Computed values

Within HSE06 on r2SCAN geometries, an In atom (neighbours O at 2.03, 2.03, 2.13, 2.14 and 2.63 Å; nearest metal In at 3.36 Å; 5.6 Å from the defect) at an O vacancy holding one H (charge 0; as H on metal; the missing O was bonded to 2 Ga and 1 Zn; nearest metals Ga at 1.8 Å, Ga at 1.8 Å, In at 3.0 Å, Zn at 3.1 Å and Zn at 4.0 Å) in low-density non-crystalline InGaZnO₄ (mass density 5.24 g/cm³) (remark: a learned potential made the glass; this form is never the stable one in HSE06) is found to have a s-channel spin population in the atom's projector augmented-wave sphere of 0.001 electrons, a p-projected spin density integrated over the atomic PAW sphere of 0.000 electrons and a d-projected spin population within the atomic PAW sphere of 0.000 electrons. Within LAK on r2SCAN geometries, an In atom (neighbours O at 2.10, 2.12, 2.13, 2.14 and 2.37 Å; nearest metal In at 3.11 Å; 2.0 Å from the defect) with the most spin in its sphere at an O vacancy with one H 3.6 Å away (charge 0; as H on metal; the missing O was bonded to 4 In; the metals nearest to the vacant site are In at 2.0 Å, In at 2.2 Å, In at 2.4 Å, In at 2.5 Å and In at 3.5 Å) in amorphous oxide of In and Zn in the atomic ratio 5:1 (remark: a learned potential made the glass; it may ionize in a larger cell; this form is never the stable one in HSE06) is found to have a s-channel spin population in the atom's projector augmented-wave sphere of 0.049 electrons, a p-projected spin density integrated over the atomic PAW sphere of 0.044 electrons and a d-projected spin population within the atomic PAW sphere of 0.010 electrons. An In atom (neighbours O at 2.04, 2.09, 2.13, 2.14 and 2.18 Å; nearest metal Ga at 2.94 Å; 4.82 Å from the defect) at an O vacancy holding one H (charge 0; as H on metal; the missing O was bonded to 2 In and 1 Ga; nearest metals Ga at 2.0 Å, In at 2.0 Å, In at 2.1 Å, In at 3.7 Å and Ga at 3.7 Å) in amorphous oxide of In and Ga in the atomic ratio 1:1 was studied in HSE06 on r2SCAN geometries (remark: a learned potential made the glass; it may ionize in a larger cell; this form is never the stable one in HSE06), where its s-channel spin population in the atom's projector augmented-wave sphere equals 0.003 electrons, its p-projected spin density integrated over the atomic PAW sphere equals 0.001 electrons and its d-projected spin population within the atomic PAW sphere equals 0.000 electrons. A Ga atom (neighbours O at 1.88, 1.91, 1.96, 2.01 and 2.04 Å; nearest metal Ga at 2.86 Å; 4.31 Å from the defect) at an O vacancy (charge +1; the missing O was bonded to 2 Ga and 1 Zn; nearest metals Ga at 1.8 Å, Zn at 1.9 Å, Ga at 2.2 Å, Ga at 2.7 Å and Zn at 3.3 Å) in amorphous oxide of Ga and Zn in the atomic ratio 2:1 was studied in HSE06 on r2SCAN geometries (remark: a learned potential made the glass; this form is never the stable one in HSE06), where its s-channel spin population in the atom's projector augmented-wave sphere equals 0.004 electrons, its p-projected spin density integrated over the atomic PAW sphere equals 0.004 electrons and its d-projected spin population within the atomic PAW sphere equals 0.001 electrons. Within HSE06 on r2SCAN geometries, an H atom (neighbours Ga at 1.54 Å (which has 3 O), Ga at 2.08 Å (4 O); nearest O at 2.28 and 2.47 Å) at an O vacancy with one H 3.7 Å away (charge 0; as H on metal; the missing O was bonded to 3 Ga; the metals nearest to the vacant site are Ga at 1.7 Å, In at 2.2 Å, In at 2.3 Å, In at 3.0 Å and Ga at 3.4 Å) in amorphous oxide of In and Ga in the atomic ratio 1:2 (remark: a learned potential made the glass; this form is never the stable one in HSE06) is found to have a s-channel spin population in the atom's projector augmented-wave sphere of 0.002 electrons. An In atom (neighbours O at 2.07, 2.15, 2.19, 2.19, 2.20 and 2.48 Å; nearest metal Zn at 2.91 Å; 5.59 Å from the defect) at an O vacancy with one H 2.7 Å away (charge 0; as H on metal; the missing O was bonded to 2 In and 2 Zn; the metals nearest to the vacant site are In at 2.0 Å, Zn at 2.0 Å, In at 2.2 Å, Zn at 2.7 Å and Ga at 3.6 Å) in In-Ga-Zn oxide (amorphous, 5:1:6 metal atomic ratio) was studied in r2SCAN meta-GGA (remark: a learned potential made the glass; this form is never the stable one in HSE06), where its s-channel spin population in the atom's projector augmented-wave sphere equals 0.002 electrons, its p-projected spin density integrated over the atomic PAW sphere equals 0.002 electrons and its d-projected spin population within the atomic PAW sphere equals 0.002 electrons. Within HSE06 on r2SCAN geometries, an O atom (neighbours Zn at 1.98 Å (which has 4 O), Zn at 2.01 Å (2 O), In at 2.19 Å (6 O), In at 2.26 Å (5 O); 2.77 Å from the defect) at an O vacancy with one H 2.1 Å away (charge 0; as H on metal; the missing O was bonded to 1 In, 1 Ga and 2 Zn; the metals nearest to the vacant site are Zn at 1.6 Å, Zn at 1.9 Å, In at 2.2 Å, Ga at 3.0 Å and Ga at 3.5 Å) in In-Ga-Zn oxide (amorphous, 1:1:2 metal atomic ratio) (remark: a learned potential made the glass; it may ionize in a larger cell; this form is never the stable one in HSE06) is found to have a s-channel spin population in the atom's projector augmented-wave sphere of 0.003 electrons and a p-projected spin density integrated over the atomic PAW sphere of 0.035 electrons. A Ga atom (neighbours O at 1.80, 1.82, 1.85 and 1.90 Å; nearest metal Zn at 3.13 Å; 6.89 Å from the defect) at an O vacancy holding one H (charge 0; as H on metal; the missing O was bonded to 4 Zn; nearest metals Zn at 1.8 Å, Zn at 2.2 Å, Zn at 2.8 Å, Zn at 2.9 Å and In at 3.4 Å) in In-Ga-Zn oxide (amorphous, 1:3:6 metal atomic ratio) was studied in LAK on r2SCAN geometries (remark: a learned potential made the glass; it may ionize in a larger cell; this form is never the stable one in HSE06), where its s-channel spin population in the atom's projector augmented-wave sphere equals 0.006 electrons, its p-projected spin density integrated over the atomic PAW sphere equals 0.007 electrons and its d-projected spin population within the atomic PAW sphere equals 0.001 electrons. Within LAK on r2SCAN geometries, an O atom (neighbours Zn at 1.98 Å (which has 4 O), Zn at 2.08 Å (4 O), In at 2.14 Å (3 O), In at 2.21 Å (6 O); 3.0 Å from the defect) at an O vacancy holding one H (charge 0; as H on metal; the missing O was bonded to 2 In and 1 Ga; nearest metals Ga at 1.8 Å, In at 2.4 Å, In at 2.5 Å, Ga at 3.1 Å and Zn at 3.2 Å) in In-Ga-Zn oxide (amorphous, 3:1:2 metal atomic ratio) (remark: a learned potential made the glass; it may ionize in a larger cell; this form is never the stable one in HSE06) is found to have a s-channel spin population in the atom's projector augmented-wave sphere of 0.004 electrons and a p-projected spin density integrated over the atomic PAW sphere of 0.046 electrons. An O atom (neighbours Ga at 1.85 Å (which has 4 O), Zn at 1.87 Å (3 O), Zn at 1.95 Å (4 O); 3.61 Å from the defect) at an O vacancy holding one H (charge 0; as H on metal; the missing O was bonded to 2 Ga and 2 Zn; nearest metals Ga at 1.7 Å, Ga at 1.9 Å, Zn at 2.2 Å, Zn at 2.4 Å and Zn at 3.5 Å) in amorphous oxide of Ga and Zn in the atomic ratio 1:1 was studied in HSE06 on r2SCAN geometries (remark: a learned potential made the glass; this form is never the stable one in HSE06), where its s-channel spin population in the atom's projector augmented-wave sphere equals 0.007 electrons and its p-projected spin density integrated over the atomic PAW sphere equals 0.053 electrons. Within HSE06 on r2SCAN geometries, a Ga atom (neighbours O at 1.82, 1.85, 1.85 and 1.92 Å; nearest metal In at 3.01 Å; 4.56 Å from the defect) at an O vacancy with one H 2.4 Å away (charge 0; as H on metal; the missing O was bonded to 2 In, 1 Ga and 1 Zn; the metals nearest to the vacant site are In at 2.0 Å, In at 2.1 Å, Ga at 2.2 Å, Zn at 2.5 Å and Zn at 3.6 Å) in In-Ga-Zn oxide (amorphous, 1:3:2 metal atomic ratio) (remark: a learned potential made the glass; this form is never the stable one in HSE06) is found to have a s-channel spin population in the atom's projector augmented-wave sphere of 0.006 electrons, a p-projected spin density integrated over the atomic PAW sphere of 0.008 electrons and a d-projected spin population within the atomic PAW sphere of 0.001 electrons. An In atom (neighbours O at 2.16, 2.22, 2.27 and 2.30 Å; nearest metal In at 3.10 Å; 3.08 Å from the defect) with the most spin in its sphere at an O vacancy holding one H (charge 0; as H on metal; the missing O was bonded to 1 In and 3 Zn; nearest metals Zn at 1.8 Å, Zn at 2.3 Å, Zn at 2.3 Å, In at 3.1 Å and Zn at 3.6 Å) in amorphous In-Ga-Zn oxide (In:Ga:Zn = 2:1:2) was studied in LAK on r2SCAN geometries (remark: a learned potential made the glass; this form is never the stable one in HSE06), where its s-channel spin population in the atom's projector augmented-wave sphere equals 0.187 electrons, its p-projected spin density integrated over the atomic PAW sphere equals 0.092 electrons and its d-projected spin population within the atomic PAW sphere equals -0.005 electrons. Within r2SCAN meta-GGA, an O atom (neighbours Ga at 1.82 Å (which has 3 O), Zn at 1.92 Å (4 O), Zn at 1.96 Å (4 O); 3.21 Å from the defect) at an O vacancy holding one H (charge 0; as H on metal; the missing O was bonded to 1 Ga and 2 Zn; nearest metals Zn at 1.6 Å, Ga at 1.9 Å, Zn at 1.9 Å, Zn at 3.1 Å and Zn at 3.5 Å) in amorphous oxide of Ga and Zn in the atomic ratio 1:5 (remark: a learned potential made the glass; it may ionize in a larger cell; this form is never the stable one in HSE06) is found to have a s-channel spin population in the atom's projector augmented-wave sphere of 0.005 electrons and a p-projected spin density integrated over the atomic PAW sphere of 0.064 electrons. Within LAK on r2SCAN geometries, an O atom (neighbours In at 2.15 Å (which has 6 O), In at 2.15 Å (5 O), In at 2.21 Å (6 O), In at 2.38 Å (4 O); 3.65 Å from the defect) at an O vacancy holding one H (charge 0; as H on metal; the missing O was bonded to 2 In and 2 Zn; nearest metals Zn at 1.9 Å, In at 2.3 Å, In at 2.3 Å, Zn at 2.5 Å and Zn at 3.1 Å) in In-Ga-Zn oxide (amorphous, 3:1:1 metal atomic ratio) (remark: a learned potential made the glass; it may ionize in a larger cell; this form is never the stable one in HSE06) is found to have a s-channel spin population in the atom's projector augmented-wave sphere of 0.005 electrons and a p-projected spin density integrated over the atomic PAW sphere of 0.029 electrons. Within LAK on r2SCAN geometries, an In atom (neighbours O at 2.07, 2.15, 2.17 and 2.28 Å; H at 1.80 Å; nearest metal Ga at 2.95 Å; 1.8 Å from the defect) at an O vacancy holding one H (charge 0; as H on metal; the missing O was bonded to 1 In and 2 Ga; nearest metals Ga at 1.7 Å, In at 1.9 Å, Ga at 2.3 Å, Ga at 3.3 Å and In at 3.4 Å) in amorphous In-Ga oxide (In:Ga = 1:5) (remark: a learned potential made the glass; this form is never the stable one in HSE06) is found to have a s-channel spin population in the atom's projector augmented-wave sphere of -0.015 electrons, a p-projected spin density integrated over the atomic PAW sphere of 0.024 electrons and a d-projected spin population within the atomic PAW sphere of 0.019 electrons. A Zn atom (neighbours O at 1.96, 2.01 and 2.02 Å; H at 1.61 Å; nearest metal Zn at 2.78 Å; 1.61 Å from the defect) at an O vacancy holding one H (charge 0; as H on metal; the missing O was bonded to 1 In and 2 Zn; nearest metals Zn at 1.8 Å, Zn at 1.9 Å, In at 2.7 Å, Zn at 3.2 Å and Zn at 3.7 Å) in amorphous In-Zn oxide (In:Zn = 1:1) was studied in HSE06 on r2SCAN geometries (remark: a learned potential made the glass; this form is never the stable one in HSE06), where its s-channel spin population in the atom's projector augmented-wave sphere equals 0.003 electrons, its p-projected spin density integrated over the atomic PAW sphere equals 0.003 electrons and its d-projected spin population within the atomic PAW sphere equals 0.001 electrons. An H atom (neighbours In at 1.84 Å (which has 4 O), In at 1.91 Å (5 O); nearest O at 2.52 and 2.77 Å) at an O vacancy with one H 2.4 Å away (charge 0; as H on metal; the missing O was bonded to 2 In, 1 Ga and 1 Zn; the metals nearest to the vacant site are In at 2.0 Å, In at 2.0 Å, In at 2.6 Å, In at 3.3 Å and Ga at 3.5 Å) in amorphous In-Ga-Zn oxide (In:Ga:Zn = 5:1:3) was studied in r2SCAN meta-GGA (remark: a learned potential made the glass; the structure isn't a minimum in HSE06; it may ionize in a larger cell; this form is never the stable one in HSE06), where its s-channel spin population in the atom's projector augmented-wave sphere equals 0.008 electrons. Within r2SCAN meta-GGA, an O atom (neighbours Ga at 1.87 Å (which has 3 O), Ga at 1.90 Å (5 O), Zn at 1.94 Å (3 O); 2.88 Å from the defect) at an O vacancy with one H 2.9 Å away (charge 0; as H on metal; the missing O was bonded to 3 Ga; the metals nearest to the vacant site are Ga at 1.7 Å, Ga at 1.8 Å, Ga at 2.2 Å, Ga at 3.4 Å and Ga at 3.4 Å) in amorphous Ga-Zn oxide (Ga:Zn = 5:1) (remark: a learned potential made the glass; this form is never the stable one in HSE06) is found to have a s-channel spin population in the atom's projector augmented-wave sphere of 0.008 electrons and a p-projected spin density integrated over the atomic PAW sphere of 0.073 electrons. Within LAK on r2SCAN geometries, an In atom (neighbours O at 2.11, 2.18, 2.28, 2.31, 2.35, 2.43 and 2.58 Å; nearest metal In at 3.03 Å; 4.6 Å from the defect) at an O vacancy (charge +1; the missing O was bonded to 2 In and 1 Ga; nearest metals In at 1.8 Å, In at 2.2 Å, Ga at 2.8 Å, In at 3.2 Å and In at 3.5 Å) in amorphous In-Ga-Zn oxide (In:Ga:Zn = 10:1:1) (remark: a learned potential made the glass; it may ionize in a larger cell; this form is never the stable one in HSE06) is found to have a s-channel spin population in the atom's projector augmented-wave sphere of 0.002 electrons, a p-projected spin density integrated over the atomic PAW sphere of 0.000 electrons and a d-projected spin population within the atomic PAW sphere of 0.000 electrons. A Ga atom (neighbours O at 1.82, 1.84, 1.85 and 1.91 Å; nearest metal Ga at 2.89 Å; 3.97 Å from the defect) at an O vacancy holding one H (charge 0; as H on metal; the missing O was bonded to 3 Ga; nearest metals Ga at 1.8 Å, Ga at 2.3 Å, Ga at 2.8 Å, Ga at 3.1 Å and Ga at 3.6 Å) in a-Ga₂O₃ was studied in LAK on r2SCAN geometries (remark: a learned potential made the glass; this form is never the stable one in HSE06), where its s-channel spin population in the atom's projector augmented-wave sphere equals 0.012 electrons, its p-projected spin density integrated over the atomic PAW sphere equals 0.011 electrons and its d-projected spin population within the atomic PAW sphere equals 0.001 electrons. Within HSE06 on r2SCAN geometries, an H atom (neighbours Zn at 1.71 Å (which has 3 O), In at 1.98 Å (4 O); nearest O at 2.72 and 2.80 Å) at an O vacancy holding one H (charge 0; as H on metal; the missing O was bonded to 1 In, 1 Ga and 1 Zn; nearest metals Zn at 1.7 Å, Ga at 2.0 Å, In at 2.6 Å, Ga at 3.1 Å and Ga at 3.3 Å) in amorphous In-Ga-Zn oxide (In:Ga:Zn = 1:2:1) (remark: a learned potential made the glass; it may ionize in a larger cell; this form is never the stable one in HSE06) is found to have a s-channel spin population in the atom's projector augmented-wave sphere of 0.020 electrons. Within HSE06 on r2SCAN geometries, an H atom (neighbours Zn at 1.64 Å (which has 3 O), Zn at 1.73 Å (4 O); nearest O at 2.68 and 2.73 Å) at an O vacancy with one H 2.2 Å away (charge 0; as H on metal; the missing O was bonded to 4 Zn; the metals nearest to the vacant site are Zn at 1.5 Å, Zn at 2.3 Å, Zn at 2.9 Å, Zn at 3.1 Å and Zn at 3.2 Å) in In-Ga-Zn oxide (amorphous, 1:1:4 metal atomic ratio) (remark: a learned potential made the glass; it may ionize in a larger cell; this form is never the stable one in HSE06) is found to have a s-channel spin population in the atom's projector augmented-wave sphere of 0.004 electrons.